thulium phosphide (TmP) in Fm-3m by r2SCAN meta-GGA (remark: doubtful) -> density of states within about 0.2 eV of the Fermi energy 2.526 states/eV per atom